{"compound": "amorphous SiO2 with 4.1 OH per nm²", "system": "band of the bend of OH bonded to Si (mixed with the rock of CH3 bonded to C; rock of CH2 bonded to C and N; the higher in wavenumber of 2 such; 2 modes per cell) at the reacting site after the step O-H* + SiMe3(NEt2) → O-SiMe2(NEt2)* + CH4, 1.5 nm² cell", "method": "DFT-PBEsol", "remark": "such values missed their lab check in r2SCAN+rVV10; one small patch, and a learned potential made the glass; the product may have lower forms", "harmonic freq. (intensity-weighted avg.) [cm⁻¹]": 1248}